First-principles data

Task: estimate the r2SCAN result for monoclinic Y$_{11}$Sc$_{2}$Ni$_{6}$ (Cm).
Answer: net moment 0.12 μB/atom

Q: What does r2SCAN give for hexagonal UW$_{3}$N$_{6}$ (P6$_{3}$/mcm)?
A: The density is 12.12 g/cm³, the cohesive energy is 6.79 eV/atom and the states at Fermi level is 0.04 per eV per atom.